At the HSE06+rVV10 on r2SCAN+rVV10 geometries level, single Ni atom on S-deficient freestanding monolayer GaS, one S atom removed from the top surface (remark: the same calculation in r2SCAN+rVV10 missed its lab check) shows an E_sheet + E_free atom − E_sheet+atom at the most stable site of 4.47 eV and an ETS (through-sheet penetration, free atom = 0) of -1.61 eV. At the PBEsol + Kubo-Greenwood level, Ca lattice sites left vacant at random in CaSi (calcium monosilicide) (No. 63) (6.2 defects per 100 lattice sites, i.e. 12% of the Ca sublattice, static lattice, directionally averaged) (remark: not checked against measurements; the host has few or slow carriers, so it may be off severalfold) shows a residual electrical resistivity of 176 μΩ-cm and a residual resistivity per unit defect concentration of 28 μΩ cm per % of sites. At the ωB97M-V//ωB97X-D3(BJ) level, gaseous HfH(iPr)2 (name: hydridodiisopropylhafnium) (remark: not checked against measurements) shows an EA_adiab of 0.39 eV. At the r2SCAN+rVV10 level, bis(ethylbenzene)molybdenum adsorbed on a full inhibitor layer of butanal (bound by butanal → C4H7O* + ½ H2; 4.0 per nm²) on pristine W(110) (cell footprint 1.48 nm²) shows a d(H_mol···O_inh), shortest of 2.46 Å, a height of the precursor's Mo relative to the undisturbed layer's topmost non-H atom of 2.8 Å and a q_Bader of the adsorbed molecule of 0.26 e. According to ωB97M-V without VV10//ωB97X-D3(BJ), gaseous WF5(NCO) (name: pentafluoro(isocyanato)tungsten) has a permanent dipole moment of 1.42 D. At the transition-state theory on rev-vdW-DF2//r2SCAN+rVV10 level, the reaction [C4H9O3P]H* + MoCl5 → [C4H9O3P]MoCl4* + HCl at a full inhibitor layer of butylphosphonic acid (bound by BuPO3H2 + OH* → PC4H10O3* + H2O; 4.7 per nm²), less one molecule per cell, on amorphous Ta2O5 surface bearing 4.7 OH groups per nm² (supercell area 1.27 nm², p_gas = 10 Pa) (remark: not checked against measurements; a chelated product may be lower; from a constrained structure, not a true saddle; one patch of a glass that a learned potential made; the products lie above the transition state; the reference layer relaxed to a lower form; the separated products may be too high; the slab has a lower form; with estimated vibrations) shows a log10 of the net rate per site in s⁻¹ at 250 °C, ignoring competing reactions of 3.0, a log10 of the net rate per site in s⁻¹ at 400 °C, ignoring competing reactions of 2.6 and a log10 of the net rate per site in s⁻¹ at 550 °C, ignoring competing reactions of 2.3. According to HISS, the point defect Cu_In in cubic indium oxide (In site in a shell of 6 O, mean radius 2.18 Å, charge states 0 and -1 with net moments of 2 μB and 1 μB respectively, the -1 state being metastable) (remark: from an extrapolated curve; such barriers missed their lab check, and real ones can be far lower) has an Eb,n (classical, CC diagram, q = 0 before capture) of 0.11 eV. According to HSE06 hybrid DFT, the point defect N_O in zircon-type hafnium silicate (charge 0, spin 1/2, about Cs symmetry, nucleus: O with 1 Si at 1.62 Å and 2 Hf at 2.11 to 2.26 Å, 2.81 Å from the atom with the most spin, mean of 2 alike) (remark: the sign means little, as η is near 1) has an e²qQ/h for ¹⁷O of 2.71 MHz and a η_EFG of 0.99. According to PBEsol on r2SCAN geometries, a single interstitial In atom in a-InGaZnO4 (q = +3, mean over supercells) (remark: not checked against measurements; a learned potential made the glass; a lower path may be missing) has a barrier to diffuse 10 Å from its lowest-energy site of 2.70 eV. At the r2SCAN meta-GGA level, F_i–F_i in wurtzite gallium nitride (No. 186) (most stable configuration of each charge state) (remark: not checked against measurements) shows a (−/2−) CTL above the VBM of 1.61 eV, a pressure coefficient of ε(-1/-2) − EV of 8 meV/GPa and a pressure coefficient of EC − ε(-1/-2) of 28 meV/GPa. At the rev-vdW-DF2//r2SCAN+rVV10 level, atomic N adsorbed on a free monolayer of h-BN (0.74/nm² coverage) (remark: not checked against measurements) shows a binding energy to the surface (negative if bound) of -0.53 eV and an adsorption energy with respect to 1/2 N2(g) of 4.62 eV. At the binary-encounter-Bethe (BEB) theory on Hartree-Fock orbitals with an ωB97M-V threshold level, gaseous AlMe2(GeH3) (name: (germyl)dimethylaluminium) (remark: not checked against measurements) shows a Maxwellian EII rate coefficient at kT_e = 2 eV of 4.7e-16 m³/s, a Maxwellian EII rate coefficient at kT_e = 3 eV of 3.6e-15 m³/s, a Maxwellian EII rate coefficient at kT_e = 5 eV of 2.2e-14 m³/s and a Maxwellian EII rate coefficient at kT_e = 10 eV of 1.1e-13 m³/s. At the RPBE//r2SCAN+rVV10 level, the reaction HCl(g) → Cl(surface) + 1/2 H2(g) on Cl adsorbed on clean Cu(111), coverage 9.1 nm⁻² (simulation cell with a 0.66 nm² cross-section parallel to the surface) (remark: r2SCAN+rVV10 missed its lab check) shows a mean ΔE_rxn from zero up to this coverage of -0.14 eV. At the ωB97X-D3(BJ) level, the gas-phase ligand exchange Nb(N(CH3)2)5 + AlH3 → NbH(N(CH3)2)4 + AlH2(N(CH3)2) shows a ΔSr(T = 298 K, P = 1 bar) of 51.7 J/(mol K) and a ZPE correction to ΔH_rxn of 6.2 kJ/mol. According to PBEsol ΔSCF on r2SCAN+rVV10 geometries, a surface F atom (bonded to Al; 0.4 Å above the adsorbate-free surface's top heavy atom) beside intact adsorbed ClF3 on amorphous Al2O3 with 7.2 F atoms/nm² (adsorption density 0.90 nm⁻²) (remark: its lab check passed, but had no case like this; one small patch, and a learned potential made the glass; the surface is metastable, as it has a lower form; partly dissociated, with a bond stretched by over 18%; a bond of the surface opens) has an EB(F 1s) (adsorbate-free surface E_vac = 0, calibrated to one experimental line) of 692.15 eV. At the HSE06 ΔSCF on r2SCAN geometries level, a metal with a share of the trapped electrons at an O vacancy (charge 0) in amorphous In-Ga oxide (In:Ga = 1:2) (remark: not checked against measurements; a learned potential made the glass) shows an average Ga 2p binding energy shift for 9 sites occupied by Ga, with respect to the Ga average in the defect-free film of -0.35 eV, a Ga 2p BE shift vs. the defect-free film's Ga mean (lowest of 9 Ga sites) of -0.87 eV, a Ga 2p BE shift vs. the defect-free film's Ga mean (highest of 9 sites occupied by Ga) of 0.05 eV and a site-to-site variation (1σ) in the Ga 2p core-level shift across the 9 sites where the atom in question is Ga of 0.32 eV. According to r2SCAN meta-GGA, an O atom (bonded to 3 In; 3.52 Å from the defect) at interstitial H (charge -1; as H on metal; nearest metals In at 1.9 Å, In at 2.1 Å, Ga at 3.1 Å, Zn at 3.3 Å and Zn at 3.5 Å) in low-density a-InGaZnO4 (ρ = 5.24 g/cm³) (remark: such values missed their lab check; a learned potential made the glass; usually not the lowest form at this charge) has an electric quadrupole coupling constant C_Q of the O-17 nucleus of 4.77 MHz and a quadrupolar asymmetry of 0.71. According to rev-vdW-DF2, gaseous Al2I6 in the saturated vapor over solid Al2I6 (molecular crystal, space group P21/c, 2 formula units per primitive cell) (remark: this method missed its lab check on differences between like compounds; melting and decomposition are ignored; a very soft mode may overstate the entropy and pressure; this functional's sublimation energies depend on the pseudopotentials) has a vapour-phase mole fraction at the temperature where the vapour pressure reaches 1 Torr of 0.80. According to r2SCAN+rVV10, a lone Mo adatom on the Ta-alloyed Ru(0001) surface, with Ta in 25% of top-layer sites (remark: not checked against measurements; the added element's arrangement is assumed) has a ΔE_hop, easy direction of 1.482 eV. At the r2SCAN+rVV10 level, rutile TiO2 with 5.2 substitutions per nm² (2 Br for one O) on its originally clean (110) facet (simulation cell with a 1.15 nm² cross-section parallel to the surface) (remark: a rebuilt layer, which a real surface needn't reach; sensitive to the slab's thickness) shows a mean net atomic charge (Bader) of added Br with 2 Ti neighbors of -0.54 e and a mean Br-Ti bond distance for added Br coordinated to 2 Ti of 2.629 Å. At the PBEsol on r2SCAN geometries level, Ir on W's site in amorphous W64B20N16 (mean over sites) (remark: not checked against measurements; a learned potential made the glass; sites were chosen for an easy hop of the host's atom) shows a solute–vacancy binding energy for an adjacent W vacancy (positive = attraction) of 0.06 eV, a vacancy exchange barrier with a neighboring W vacancy of 0.69 eV and a ΔEa vs W self-diffusion, vacancy hop (barrier difference − binding) of -0.11 eV. According to HSE06-D3(BJ)//r2SCAN+rVV10, the reaction Zn* + pyridine(g) → Zn(py)* (py = pyridine) at a top Zn atom (originally bonded to 5 F) on ZnF2 surface with (110) orientation (simulation cell with a 1.65 nm² cross-section parallel to the surface) (remark: not checked against measurements) has an energy of reaction for ligand uptake of -1.63 eV. At the DFT (PBEsol) level, a cluster of 4 Al atoms on the clean Ta termination of θ-TaN(0001) (most favorable adsorption geometry found, cluster unreacted with the surface) (remark: the same calculation in r2SCAN+rVV10 missed its lab check; a larger cell may hold a lower, longer shape) shows an energy gain per atom on clustering of isolated adatoms (positive if clustering is favourable) of 0.41 eV, a reaction energy for cluster(N) → cluster(N−1) + isolated adatom, all adsorbed of 0.42 eV, an E/atom above the bulk metal of -0.68 eV, an average energy per atom needed to remove all atoms of the cluster from the surface to vacuum as free atoms of 4.49 eV and a fragmentation energy into adsorbed clusters of 2 and 2 atoms of 0.97 eV. At the LAK on r2SCAN geometries level, a Zn atom (bonded to 4 O at 1.97 to 2.07 Å) in a-In-Zn-O (cation ratio In:Zn = 2:1) (no defects, quench #2) (remark: such values missed their lab check; a learned potential made the glass) shows a ⁶⁷Zn quadrupolar coupling constant C_Q of -17.9 MHz. At the LAK level, Pb3CuHf5 (No. 193) (at the r2SCAN equilibrium geometry) shows an average Fermi velocity of 3.42 ×10⁵ m/s. According to PBEsol ΔSCF on r2SCAN+rVV10 geometries, an O atom (bonded to C, and to Si of the surface) of intact adsorbed tBuCOOH on dried amorphous SiO2 surface with strained, exposed Si and a free OH density of 1.4 nm⁻² (adsorption density 0.69 nm⁻²) (remark: its lab check passed, but had no case like this; one small patch, and a learned potential made the glass; the surface is metastable, as it has a lower form; at best metastable, as a reacted form is lower) has an EB(O 1s) (adsorbate-free surface E_vac = 0, calibrated to one experimental line) of 539.72 eV and a binding energy offset of the oxygen 1s photoemission peak from the substrate's own peak of 1.55 eV. At the rev-vdW-DF2 level, an ordered monolayer of the thiol C4H10S (R-SH → RS* + ½ H2, R = butyl) on bare Ta(110) (4.35 molecules per nm², 1 per cell) (remark: this kind of calculation missed its lab check; such tilts were far too large) shows an angle between the chain axis and the surface normal of 42 deg. According to r2SCAN-D4//ωB97X-D3(BJ), the gas-phase dissociative ionization e⁻ + SiCl2(OMe2) → SiCl(OMe2)⁺ + Cl + 2 e⁻ (remark: not checked against measurements) has a thermochemical threshold at 0 K of 10.36 eV. At the HSE06 hybrid DFT level, free-standing monolayer 2H-MoSe2 with a vacancy on the Mo site and an adjacent adsorbed H atom (remark: the spin is unsure; may be a broken-symmetry spin state; such sites, shapes and spins missed their lab check) shows a total spin magnetization for charge state -1 of 2 Bohr magnetons and a total spin magnetization for charge state -2 of 1 Bohr magnetons. According to rev-vdW-DF2, the reaction C2H6* → 2 CH3* on Si/Ti-terminated C54-TiSi2(131) (axes a < b < c) has a carbon–carbon distance in the transition structure (bond being broken) of 2.08 Å, an imaginary frequency of the transition state (magnitude, rigid slab) of 360 cm^-1, a net QTAIM charge on the adsorbate in the transition state of -0.56 e and a zero-point energy correction to the forward activation energy of -0.19 eV. According to PBEsol (partly with r2SCAN force constants) + T-matrix and Boltzmann transport, P on O's site in wurtzite BeO (P63mc) (charge -1, no free-carrier scattering, 1e20 defects/cm³) (remark: the same calculation in r2SCAN missed its lab check on dopants that give free carriers; the defect's scattering is probably a little low; the change in the bonds probably reaches beyond the atoms calculated) has an average phonon-defect relaxation rate 1/τ at 3 THz, force-constant change only of 0.81 ns⁻¹, an average phonon-defect relaxation rate 1/τ at 4 THz, force-constant change only of 3.0 ns⁻¹, an average phonon-defect relaxation rate 1/τ at 6 THz, force-constant change only of 25 ns⁻¹, an average phonon-defect relaxation rate 1/τ at 8 THz, force-constant change only of 110 ns⁻¹, an average phonon-defect relaxation rate 1/τ at 12 THz, force-constant change only of 110 ns⁻¹ and an average phonon-defect relaxation rate 1/τ at 16 THz, force-constant change only of 91 ns⁻¹. At the DD-RSH-CAM level, the point defect B_O in t-zirconia shows a highest stable charge q of 5 e and a lowest stable charge state q of -3 e.